We ran HSE06 on a boron interstitial defect in Si (silicon) (remark: the guest may have taken a host atom's site) and found that its nearest-neighbour distance d_NN of B (neighbour: Si), charge +1 is 2.04 Å.

We ran HSE06 on a boron interstitial defect in ordered Ge0.25Si0.75 in P-4m2, No. 115 (atomically ordered alloy) (remark: the guest may have taken a host atom's site; this charge state isn't settled) and found that its nearest-neighbour distance d_NN of B (neighbour: Si), charge +1 is 2.05 Å.